Computed values

* NaAgMnBr4 [Imma]: r²SCAN+U+rVV10 mean Bader basin volume (Na) 9.2 Å³, mean Bader basin volume (Ag) 20.1 Å³, mean Bader basin volume (Mn) 15.4 Å³, mean Bader basin volume (Br) 37.3 Å³
* Cu4Ni3Fe [C2/m]: r²SCAN mean Bader basin volume (Fe) 10.6 Å³, mean Bader basin volume (Ni) 11.3 Å³, mean Bader basin volume (Cu) 11.2 Å³
* La3SbP [Pnma]: r²SCAN+rVV10 mean Bader basin volume (La) 26.6 Å³, mean Bader basin volume (Sb) 42.9 Å³, mean Bader basin volume (P) 30.5 Å³
* Rb2Te2 [Pbam]: r²SCAN+rVV10 mean Bader basin volume (Rb) 27.9 Å³, mean Bader basin volume (Te) 49.3 Å³
* CsMgTiBr6 [C2]: r²SCAN+U+rVV10 mean Bader basin volume (Cs) 39.4 Å³, mean Bader basin volume (Mg) 5.9 Å³, mean Bader basin volume (Ti) 10.4 Å³, mean Bader basin volume (Br) 38.8 Å³
* HgAg2GeSe3S [Cm]: r²SCAN+rVV10 mean Bader basin volume (Ag) 22.5 Å³, mean Bader basin volume (Hg) 26.2 Å³, mean Bader basin volume (Ge) 15.3 Å³, mean Bader basin volume (Se) 29.1 Å³, mean Bader basin volume (S) 25.7 Å³
* RbCdHfF7 [Cmcm]: r²SCAN mean Bader basin volume (Rb) 26.7 Å³, mean Bader basin volume (Cd) 13.7 Å³, mean Bader basin volume (Hf) 9.4 Å³, mean Bader basin volume (F) 15.3 Å³
* InAgSe2 [R-3m]: r²SCAN mean Bader basin volume (Ag) 19.5 Å³, mean Bader basin volume (In) 17.0 Å³, mean Bader basin volume (Se) 26.9 Å³